Calculated properties

1. Ag3CuRh2O6 (space group No. 12): DFT (r2SCAN) (remark: 67% if the elements aren't told apart) share of the equilibrium shape on its main form of face 44 %